Calculated properties

At the ωB97X-D3(BJ) level, gaseous ZrBr4⁺ (doublet, cation of: zirconium tetrabromide) shows a center-to-ligand d_min(Zr–Br) of 2.403 Å, a longest center-to-ligand Zr–Br distance of 2.531 Å, a θ_min(Br–Zr–Br) of 71 deg and a widest Br–Zr–Br angle of 116 deg.